First-principles data

Task: estimate the rMGGAC result for a nanosheet of KOsOBr4.
Answer: WF 6.81 eV

Task: estimate the MS-PBEl result for an AgAl(001) slab in Fd-3m (6.0 Å slab) (remark: doubtful).
Answer: WF 4.26 eV